We ran r2SCAN+rVV10 on Rb2SnSb (Pbcm) and found that its number of 4p electrons per rubidium atom in filled states is 6.0, its centre of gravity of the occupied Rb 4p states with respect to the Fermi energy is -13.07 eV, its number of 5s electrons per tin atom in filled states is 1.7, its centre of gravity of the occupied Sn 5s states with respect to the Fermi energy is -7.23 eV, its number of 5p electrons per tin atom in filled states is 2.7 and its centre of gravity of the occupied Sn 5p states with respect to the Fermi energy is -2.80 eV.